DFT results

We ran RPBE//rev-vdW-DF2 on Ru(CO)* → Ru* + CO* on the Ru(0001) surface (remark: this method puts whole depositions too far uphill) and found that its reaction energy at infinite separation of the adsorbed species is -0.22 eV. When an O atom (bonded to 3 Ga at 1.85 to 2.02 Å) in a-InGaZnO (In:Ga:Zn = 2:2:1) (undefected host, quenched structure no. 5) is calculated with r²SCAN (remark: such values missed their lab check; a learned potential made the glass), the C_Q(¹⁷O) is 4.13 MHz and the quadrupolar asymmetry parameter ηQ is 0.49. We ran ωB97M-V/SMD//B3LYP-D4 on the aqueous cleavage of the Si-N bond of Si(OSiH3)2(NH2)-NHSiH3 (a cluster model of silicon oxynitride) by HF with H3O⁺ (3 further explicit waters, etchant at 1 mol/L, its parts already together, associative path) (remark: this method missed its lab check; probably overstates the barrier, as another protonated group would leave first; another path, with a much lower barrier, may be taken instead; ωB97M-V's Si-N barriers are far below those from measured etch rates) and found that its effective activation Gibbs energy at 25 °C (maximum rise above the lowest preceding minimum, reactants included) is 31.5 kJ/mol and its decadic logarithm of the Eyring–Polanyi rate per bond in s⁻¹ at 25 °C with the pre-formed etchant complex at 1 mol dm⁻³ is 7.3. When the reaction [C6H6N]* + Mo(C6H6)2 → [C6H6N]Mo(C6H6)* + C6H6 at a full inhibitor layer of aniline (bound by aniline → C6H6N* + ½ H2; 4.5 per nm²) on TiN(100) (clean surface) (supercell area 1.78 nm², p_gas = 10 Pa) is calculated with transition-state theory on rev-vdW-DF2//r2SCAN+rVV10 (remark: not checked against measurements; a structure isn't fully relaxed; from a constrained structure, not a true saddle; the final products' energy is unknown; with estimated vibrations), the log10 of the net rate per site in s⁻¹ at 150 °C, ignoring competing reactions is -63.6, the log10 of the net rate per site in s⁻¹ at 250 °C, ignoring competing reactions is -51.4 and the log10 of the net rate per site in s⁻¹ at 350 °C, ignoring competing reactions is -43.1. We ran r2SCAN + T-matrix and Boltzmann transport on N on O's site in β-Ga2O3 (C2/m) (threefold (two tetrahedral Ga neighbors) O site, charge +1, N relaxed off the site, no free-carrier scattering, 1e20 defects/cm³, averaged over directions) (remark: this method missed its lab check on dopants that give free carriers; the defect's scattering is probably a little low; probably a little high, from the phonon mesh) and found that its drop in κ_lat at room temperature is 11 % and its 300 K thermal resistivity rise due to defects is 6.4 m K/kW. When the removal of one surface atom as Ni(g) on initially bare Ni(111), after adsorbing 6.4 H per nm² (0.62 nm² cell) is calculated with RPBE//r2SCAN+rVV10 (remark: not checked against measurements; an upper bound; its electronic state is in doubt), the E_rem, lowest value among the sites found, any ligands sourced from the surface is 5.15 eV. We ran r2SCAN+rVV10 on the band of the symmetric C-H stretch of CH3 bonded to Si (2 modes per cell) at the reacting site after the step N-H* + SiMe2(NMe2)2 → N-SiMe2(NMe2)* + HNMe2 on β-phase Si3N4 (0001) surface with areal densities of 6.0 NH2/nm² and 6.0 NH/nm² (computational cell 1.5 nm² in area) (remark: such values missed their lab check in r2SCAN+rVV10; the product may have lower forms) and found that its ν̃_harm of the band's lowest-wavenumber component is 2997 1/cm and its harmonic vibrational frequency of the band's highest mode is 3001 1/cm. We ran transition-state theory on optB88-vdW//r2SCAN+rVV10 on tetrakis(dimethylamido)hafnium adsorbed on a full inhibitor layer of ethanol (bound by EtOH + OH* → C2H5O* + H2O; 4.7 per nm²), less one molecule per cell, on a-Ta2O5 (4.7 OH/nm²) (supercell area 1.27 nm², p_gas = 10 Pa) (remark: not checked against measurements; one patch of a glass that a learned potential made; the slab has a lower form; with estimated vibrations) and found that its lg θeq for molecular adsorption at 250 °C, with no reactions considered is -2.8. When the aqueous conversion of [La(H3SiO4)(H2O)7]²⁺ (square antiprismatic, singlet, ligand bound by 1 O, protonated at O ×3) to [La(H3SiO4)(H2O)8]²⁺ (capped square antiprismatic, singlet, ligand bound by 1 O, protonated at O ×3) (balanced by liquid water; ligand, in any protonation state: silicate) is calculated with r2SCAN-D4/SMD//B3LYP-D4 with no outer waters (remark: not checked against measurements), the ΔG⦵ at 25 °C is 6.1 kJ/mol. When low-density amorphous InGaZnO4 (mass density 5.24 g/cm³) containing an H_i defect (EF = E_CBM, μ = ½E(H2)) is calculated with HISS (remark: a learned potential made the glass; not checked against measurements), the σ(E_f) over sites, q = +1 is 0.27 eV and the intersite standard deviation of the energy of formation at charge -1 (hydride centres only at charge -1) is 0.31 eV. We ran optB88-vdW//rev-vdW-DF2 on CH4(ads) → CH3(ads) + H(ads) on the Ir(111) surface (remark: not checked against measurements) and found that its reaction energy at infinite separation of the adsorbed species is -0.08 eV. We ran r2SCAN+rVV10 on rutile TiO2 with 3 Zr for Ti in 8 formula units (one quasi-random cell, stress-free, space group Cm, the ideal rutile cell's axes a ≤ b) (remark: this method missed its lab check; the cell is polar, so this may be a frozen ferroelectric's response; undoped rutile TiO2 comes out much too soft) and found that its ω_soft (E ∥ a) is 155 1/cm, its soft-mode wavenumber along b is 155 1/cm, its frequency of the soft mode polarized along c is 82 1/cm, its relative contribution of the soft mode to the lattice dielectric constant along a is 0.47, its Δε_soft/ε_ion along b is 0.48 and its soft-mode fraction of the ionic dielectric constant along c is 0.14. We ran RPBE//rev-vdW-DF2 on H–N bond breaking in NH* to yield H* and N* on Si-terminated IrSi(011) (crystal axes b < a < c) (remark: not checked against measurements) and found that its reaction energy at infinite separation of the adsorbed species is 0.77 eV. We ran r2SCAN+rVV10 on the etch step CF4(g) → CF3 (on 1 Ga and 1 N) + F (on 1 Ga) (CF4 breaking its C-F bond) on clean (10-10) facet of GaN (simulation box with 0.99 nm² in-plane area) and found that its highest occupied level of the slab relative to the vacuum level before reaction is -5.87 eV, its energy of the lowest unoccupied state of the initial slab, referenced to vacuum is -3.95 eV and its Δμ⊥ per cell (initial surface → TS, outward positive) is 0.10 e Å. When SiBr4 on clean W(110) (coverage 0.88 per nm², reacted: split into SiBr (on W) and 3 × Br (on W), 3 Br-Si bonds opened) is calculated with vdW-DF2, the closest bonding distance of adsorbate Si to surface W is 2.48 angstrom. When a 6-atom Cu cluster on bare α-MoO3(010) (unreacted with the surface) is calculated with HSE06+D3(BJ)//r2SCAN+rVV10 (remark: the same calculation in r2SCAN+rVV10 missed its lab check; may include a change of the surface itself; the program warned about an electronic state), the energy of the heaped or upright form less the flat-lying form is -0.10 eV. We ran r2SCAN + spin-orbit coupling on InBa (Cmcm, #63) (DFT-r2SCAN optimised structure, c0 < a0 < b0) and found that its G/A (ballistic) across (001) is 0.122 ×10¹⁵ S/m², its G/A (ballistic) across (100) is 0.119 ×10¹⁵ S/m², its G/A (ballistic) across (010) is 0.106 ×10¹⁵ S/m², its G/A (ballistic) across (110) is 0.120 ×10¹⁵ S/m², its G/A (ballistic) across (101) is 0.129 ×10¹⁵ S/m² and its G/A (ballistic) across (011) is 0.122 ×10¹⁵ S/m². When interstitial F in non-crystalline In-Ga oxide of metal ratio In:Ga = 1:5 (fluoride site at q = -1, bond lengths F–Ga 1.95 Å and F–In 2.16 Å, EF at the CBM, referenced to ½F2) is calculated with r²SCAN (remark: a learned potential made the glass; not checked against measurements; one site in one model), the ΔEf (charge -1) is -3.79 eV. We ran TASK on r2SCAN+rVV10 geometries on a shorted capacitor of wurtzite Al0.67Sc0.33N (0001) between Ru(0001) electrodes (8 cation planes thick, ordered alloy with zigzag chains of the rarer cation, hcp Ru strained to fit the film, abrupt single-domain model) (remark: the same calculation in HSE06 missed its lab check) and found that its electron barrier Φe at the interface with negative bound polarization charge is 1.85 eV, its electron Schottky barrier height with polarization pointing toward the interface is 2.14 eV, its hole barrier Φh at the interface with negative bound polarization charge is 2.14 eV and its EF − EV at the interface that the polarisation points towards is 1.84 eV. We ran ωB97M-V//r2SCAN+rVV10 on the reaction O-H* + Ru(tmm)(CO)3 → O-Ru(CO)3(tmm·H)* (Ru(tmm)(CO)3 = tricarbonyl(trimethylenemethane)ruthenium) at a full inhibitor layer of butylphosphonic acid (bound by BuPO3H2 + OH* → PC4H10O3* + H2O; 4.5 per nm²), less one molecule per cell, on hydroxylated (-111) surface of monoclinic ZrO2, with 4.5 bridging OH groups per nm² (1.33 nm² of surface per supercell) (remark: not checked against measurements; a higher saddle may lie on the way; from a constrained structure, not a true saddle; the reference layer relaxed to a lower form; the true top may be higher) and found that its ETS relative to the separated reactants is 2.72 eV, its barrier height measured from the adsorbed state is 3.38 eV and its ETS(inhibited) − ETS(uninhibited), each at its best site is 2.27 eV. We ran r²SCAN on (111) cleavage with Sc replacing Al atoms at the fracture plane in Al (Fm-3m, #225) (Sc areal density 3.63 nm⁻², i.e. 1 per 4 in-plane primitive cells, uncharged cell, interlayer spacing 2.30 Å at the cut) (remark: this method missed its lab check) and found that its E_seg per Sc atom (bulk → relaxed cleavage surface, negative values weaken cohesion) is 0.06 eV and its relative change in relaxed work of separation with respect to the pure crystal is 1.9 %. We ran rev-vdW-DF2//r2SCAN+rVV10 on the removal of one surface atom as Rh(g) on Rh(100) surface carrying 20.9 adsorbed oxygen atoms per nm², with no termination before adsorption (periodic surface cell, 1.15 nm² in area) (remark: not checked against measurements; a rebuilt layer, which a real surface needn't reach; an upper bound; its electronic state is in doubt; r2SCAN+rVV10's magnetism here may be an artefact; this coverage is unstable against its neighbours, or a lower structure was missed) and found that its E_rem, lowest value among the sites found, any ligands sourced from the surface is 6.56 eV. We ran ωB97M-V/SMD//B3LYP-D4 on the silicon nitride wet-etch step in which aqueous F⁻ with NH4⁺ breaks the Si-N bond of the model cluster SiF3-N(SiH3)2 (1 M pre-complexed etchant, +3 explicit H2O, associative route) (remark: this method missed its lab check) and found that its ΔG‡ of TS4 measured from the separated reactants at 25 °C (step with 2 H transfers) is -5.2 kJ/mol, its G_rel of the 4th intermediate (adduct, 25 °C, separated reactants as reference) is -37.3 kJ/mol, its Gibbs free energy at 25 °C of the fifth transition structure (breaking Si–N bond) referenced to the infinitely separated reactants is -32.4 kJ/mol and its product-complex free energy at 25 °C, referenced to the free reactants is -51.1 kJ/mol. When an O atom (bonded to 2 In and 2 Zn; 2.74 Å from the defect) at interstitial H (charge +1; as a hydroxyl; nearest metals In at 2.3 Å, Zn at 2.5 Å, In at 2.6 Å, In at 2.6 Å and In at 2.9 Å) in amorphous In-Zn oxide (In:Zn = 1:1) is calculated with LAK on r2SCAN geometries (remark: such values missed their lab check; a learned potential made the glass), the C_Q(¹⁷O) is -0.88 MHz.